DFT results

Calculations on La4O16SiV3 (C2, monoclinic) with r2SCAN+U (remark: the magnetic order is undecided) yield a largest atomic moment of 0.34 μB, a magnetisation of 0.03 T and a lead of parallel spins over the best other order of 0.0 meV per magnetic atom.
Calculations on Ag3Ga3Te2O12 (Ia-3d) with r2SCAN yield a volume of 12.3 Å³/atom.
With r2SCAN, we obtain for Tb13Mg45Si (R3m) (remark: 4f moments left out) a magnetic moment of 0.00 μB/atom.
With r2SCAN, we obtain for NV (P6_3/mmc, hexagonal) a density of 6.38 g/cm³, an energy above competing phases of 101 meV/atom, a cohesive energy of 5.98 eV/atom and a states at Fermi level of 0.31 per eV per atom. Measurements on NV (B1 rock-salt, Fm-3m) find a density of 6.102 g/cm³ (calculated from X-ray lattice constant). Measurements on NV (NaCl type, Fm-3m) find a cohesive energy of 6.34 eV per atom.
Calculations on B2BaO8Si2 (P-3, trigonal) with r2SCAN yield a density of 3.61 g/cm³ and a cohesive energy of 6.53 eV/atom.
Calculations on a Fe3Se4(111) slab (Fd-3m, cubic) with r2SCAN yield a surface energy of 0.20 J/m2.
Calculations on Ir8O (R-3m, rhombohedral) with r2SCAN yield an energy above competing phases of 284 meV/atom and a states at Fermi level of 0.80 per eV per atom.
Calculations on the (001) surface of Nb6ZnC3Sb2 (Cmcm) with the study of adsorption in HSE06 (starting from r2SCAN's structures) yield an adsorption energy of H by HSE06 of -1.05 eV.
Calculations on PdRh7TeZn6 (P4mm, tetragonal) with r2SCAN yield a magnetic moment of 0.00 μB/atom.
With r2SCAN, we obtain for AgPSe (Pnma, orthorhombic) a shear modulus of 14 GPa and a Young's modulus of 37 GPa.
With r2SCAN, we obtain for La7Al4Ge6 (Cmmm) a formation energy of -0.82 eV/atom.
Calculations on B2Co5Si (I4/mcm, tetragonal) with r2SCAN yield a volume of 9.2 Å³/atom.
Calculations on O6SnTa2 (C2/c, monoclinic) with r2SCAN yield a formation energy of -2.74 eV/atom.
Calculations on monoclinic O6WY2 with r2SCAN yield a density of 6.79 g/cm³ and a cohesive energy of 7.02 eV/atom. Experiment gives O6WY2 (P21/m) a density of 6630 kg/m³.
Calculations on AlGaGe2Se2 (R3m, rhombohedral) with r2SCAN+rVV10 yield a magnetic moment of 0.00 μB/atom.
Calculations on Zr5In2C3H2 (P3m1, trigonal) with PBEsol yield a volume of 14.7 Å³/atom.